r2SCAN meta-GGA run on 4H-SiC in P6_3mc, no. 186, P–C complex (P_Si–C_i), 4H polytype, charge +1, Cs symmetry, local vibrational mode: the 2nd highest of 4, mainly a stretch of C-P (remark: the ground state's spin is unsure) finished: ¹²C→¹³C isotope shift of the harmonic frequency for one C atom 1.36 Å from the defect's C = -30.4 cm-1
r2SCAN meta-GGA run on Si, Bi–C complex (Bi_Si–C_Si), charge 0, C3v symmetry, local vibrational mode: the only one, 2-fold degenerate finished: change in harmonic wavenumber when the defect's carbon-12 atom is replaced by carbon-13 = -21.6 cm-1
r2SCAN meta-GGA run on alpha-quartz SiO2, C–O complex (C_Si–O_i), charge +1, C1 symmetry, local vibrational mode: the highest of 2 (remark: its lab check passed, but had no case like this) finished: change in harmonic wavenumber when the defect's carbon-12 atom is replaced by carbon-13 = -39.4 cm-1, harmonic wavenumber shift Δν for ¹⁸O-for-¹⁶O substitution at one oxygen atom 1.28 Å from the defect's carbon = -17.0 cm-1
r2SCAN meta-GGA run on GaN, Mn–H complex (Mn_Ga–H_i), charge +1, Cs symmetry, local vibrational mode: the highest of 4, mainly a stretch of N-H finished: harmonic frequency shift on replacing the defect's hydrogen with deuterium = -928.6 cm-1, harmonic H/D frequency ratio with the defect's H replaced by D = 1.374, isotopic shift in harmonic frequency on replacing ¹⁴N with ¹⁵N at a site 1.02 Å from the defect's H = -6.6 cm-1
r2SCAN meta-GGA run on beta-Si3N4 in P6_3/m, no. 176, C–Ge complex (C_N–Ge_Si), charge -1, C1 symmetry, local vibrational mode: the only one finished: change in harmonic wavenumber when the defect's carbon-12 atom is replaced by carbon-13 = -34.7 cm-1
r2SCAN meta-GGA run on HfZrO4 in Pc, no. 7, O self-interstitial, polar orthorhombic phase, Hf and Zr in alternate (001) planes, charge 0, at a 3-fold site of O, C1 symmetry, local vibrational mode: the only one, mainly a stretch of O-O (remark: its lab check passed, but had no case like this; the structure may be metastable in r2SCAN) finished: harmonic ¹⁶O → ¹⁸O isotope shift for the defect O atom = -28.6 cm-1, isotopic shift in harmonic frequency on substituting ¹⁸O for ¹⁶O at a site 1.45 Å from the defect's O = -23.3 cm-1
r2SCAN meta-GGA run on monoclinic HfO2 in P2_1/c, no. 14, C–Sr complex (C_O–Sr_Hf), charge +2, at a 3-fold site of O, C1 symmetry, local vibrational mode: the 2nd highest of 3, mainly a stretch of O-C (remark: its lab check passed, but had no case like this) finished: change in harmonic wavenumber when the defect's carbon-12 atom is replaced by carbon-13 = -28.4 cm-1, harmonic wavenumber shift Δν for ¹⁸O-for-¹⁶O substitution at one oxygen atom 1.35 Å from the defect's carbon = -15.4 cm-1
r2SCAN meta-GGA run on corundum (Al2O3), F–H complex (F_O–H_i), charge -2, C1 symmetry, local vibrational mode: the 2nd highest of 3, a bend or wag of H across its bonds to Al and Al finished: harmonic frequency shift on replacing the defect's hydrogen with deuterium = -368.5 cm-1, harmonic H/D frequency ratio with the defect's H replaced by D = 1.368